compound  symmetry  case  functional  remark  result
V3Mo2Ru  P4/mmm  -  optB88-vdW  -  density of states within about 0.4 eV of the Fermi level 0.723 states/eV per atom
Y4CSeS2  P2/m  P_Se defect, dopant: P, 25%  r2SCAN  -  density of states within about 0.4 eV of the Fermi level 0.266 states/eV per atom
NpCo2  Fd-3m  V_Np× defect, calculated in a cell of 24 atoms  r2SCAN  doubtful  density of states within about 0.4 eV of the Fermi level 1.336 states/eV per atom; spin polarisation near the Fermi level 69.64 %; net spin moment of the cell 10.2 μB; largest spin moment on one atom 3.803 μB
AgCu2I4  P-42m  Zn_Cu defect, 1/8 substitution  GFN1-xTB (tight binding)  -  density of states within about 0.4 eV of the Fermi level 1.313 states/eV per atom